First-principles data

crystal & space group & functional & wavelength (dip in reflectance) [nm] & reflectance (dip in reflectance) [%] \\
\hline
Ir2YLaGe4 & Immm, #71 & r2SCAN & 570 & 41 \\
Mo5V4Hf & P4/mmm, #123 & r2SCAN & 430 & 54 \\
Ir2Si & Fm-3m, #225 & r2SCAN & 440 & 36 \\
Pd5Sc6Ge & P2/m, #10 & r2SCAN & 440 & 26 \\